Calculated properties

Within r2SCAN+rVV10, Co1 Se5 Ta2 (Cmcm) is found to have a magnitude of the Co spin magnetic moment with spin-orbit coupling of 1.27 Bohr magnetons and a total m_s (with SOC) of 0.79 μB per formula unit.